First-principles data

Crystal; Symmetry; System; Method; Remark; Result
NbC; Fm-3m; vacancy-mediated migration of antimony, C-site substitutional–vacancy pair, vacancy also on the C site; PBEsol on r2SCAN geometries; "not checked against measurements; the ideal crystal is unstable in this method"; E_b(solute–vacancy), with E_b > 0 for attraction -0.01 eV
HF2⁻ attack on a Si(SiH3)2(OH)-GeH3 cluster representing SiGe with Si–Ge bond rupture in aqueous medium; -; 3 added explicit waters, c(etchant) = 1 mol/L, along the associative path; LC-ωPBE-D3(BJ)/SMD//B3LYP-D4; "this method missed its lab check; the change with temperature is unreliable; ωB97M-V's barriers for Ge and SiGe are far above those from measured etch rates"; common logarithm of the transition-state theory (TST) rate per bond per second in 1 molar etchant at 80 °C 1.3
pristine Mo(110) slab; -; "band of the in-plane vibration of H bonded to three Mo (mixed with the up-and-down vibration of H bonded to three Mo; 2 modes per cell) at the reacting site before the step Me* + H* → CH4 (earlier: CH4 dissociates at a bond to H), cell area 1.1 nm²"; DFT (PBEsol); such values missed their lab check in r2SCAN+rVV10; intensity-weighted mean harmonic frequency 867 cm⁻¹
hydroxylated α-Al2O3(0001) surface bearing 15.3 bridging OH per nm²; -; reaction O-H* + In(NMe2)3 → O-In(NMe2)2* + HNMe2 (first ligand exchange), 1.37 nm² supercell; HSE06-D3(BJ)//r2SCAN+rVV10; "r2SCAN+rVV10 missed its lab check on barriers; a barrierless path may exist"; "activation energy from the adsorbed state 0.51 eV; E(TS) − E(separated reactants) -2.04 eV; reverse barrier from the adsorbed products 0.69 eV; effective barrier with desorption included (largest climb from any state to a later one along the reaction path) 0.91 eV"
Ti3SiC2; P63/mmc; iron dopant on a titanium site (Fe_Ti), most favorable crystallographically distinct site; optB86b-vdW on r2SCAN geometries; -; Fe magnetic moment 1.52 Bohr magnetons
IrSi; Pnma; interstitial sulfur diffusion, sulfur substitutes for and ejects a lattice silicon atom during migration, along [001], where diffusion is fastest; PBEsol + harmonic transition-state theory on rescaled r2SCAN geometries and vibrations; "not checked against measurements; one saddle of the network is mostly a move of host atoms, with an assumed prefactor; most of the impurity would be trapped at vacancies, so a measured diffusivity would be lower"; "log₁₀ D (D in m²/s) at 100 °C -28.1; log₁₀ D (D in m²/s) at 400 °C -18.2; log₁₀ D (D in m²/s) at 800 °C -13.6; Arrhenius activation energy E_a of diffusion at 400 °C 1.63 eV; log10 of the diffusion pre-exponential factor D_0 (m²/s) at 400 °C -5.9"
indium gallium oxide (amorphous, 1 In per 5 Ga); -; "Ga atom (bonded to 5 O; 3.82 Å from the defect) at an O vacancy holding one H (charge +1; as H on metal; the missing O was bonded to 3 Ga; nearest metals Ga at 1.7 Å, Ga at 2.1 Å, Ga at 2.2 Å, Ga at 3.4 Å and Ga at 3.6 Å)"; r2SCAN meta-GGA; "not checked against measurements; a learned potential made the glass; the structure isn't a minimum in HSE06; without the cell's charged background, about 0.2 eV higher per unit of positive charge; with the core hole its sign may differ"; "initial-state chemical shift of the Ga 1s binding energy from its mean in the defect-free film -0.21 eV; change in the atom's initial-state Ga 1s binding energy on introducing the defect 0.00 eV"
pristine Ru(0001) slab; -; "band of the skeletal bend at Si bonded to three C and three Ru (mixed with the symmetric Ru-Si stretch of Si bonded to three C and three Ru; Ru-C stretch of CH3 bonded to Ru and Si; one mode per cell) at the reacting site after the step SiHMe3 → SiMe3* + H*, cell area 1.0 nm²"; rev-vdW-DF2; "not checked against measurements; the product may have lower forms"; out-of-plane IR intensity per cell 6.1 km/mol
OCFO* → CFO* + O* on Ir(100); -; -; rev-vdW-DF2; this method missed its lab check; reaction barrier measured from the adsorbed reactant 0.67 eV
vapor-phase conversion of MoO2Cl2 and BBr3 into MoO2BrCl and BBr2Cl by exchange of ligands; -; -; ωB97X-D3(BJ); -; "Mo–Br internuclear separation for the new bond in the first-listed product 2.39 Å; Mo-Br Mayer BO (bond formed, product 1) 1.02; Mo Hirshfeld charge (first product) 0.86 e; length of the new boron–chlorine bond in the second reaction product 1.73 Å; B-Cl Mayer BO (bond formed, product 2) 1.36; charge on the boron centre in the second product by Hirshfeld partitioning 0.11 e"
amorphous hydrogenated silicon carbide (a-SiC:H) containing 42 at.% hydrogen (Si40C44H60 model); -; reaction Si-CH3 + HBr → Si-Br + CH4 of one molecule with one Si-CH3 bond, at one 1.89 Å bond picked for a low product, with the attacked Si bonded to 4 C, and the leaving C to 3 H and 1 Si at angles of 104°, 109° and 122° to the bond, in the product; r2SCAN+rVV10; the glass is a bond-switching model; "partial charge of the attacked silicon from Bader analysis 2.72 e; Bader charge of the bromine from the molecule -0.70 e"
aqueous Si-N bond scission in SiF3-NHSi(NH2)3 (a cluster representing silicon nitride) by HF in the presence of H3O⁺; -; 3 additional explicit water molecules, 1 M preassociated etchant, associative pathway; LC-ωPBE-D3(BJ)/SMD//B3LYP-D4; "this method missed its lab check; ωB97M-V's Si-N barriers are far below those from measured etch rates"; "ΔG‡ at 25 °C (maximum rise in G from the reactants or any prior minimum) 39.7 kJ mol⁻¹; log10 of the Eyring rate constant per bond (s⁻¹) at 25 °C and 1 M preassociated etchant 5.8"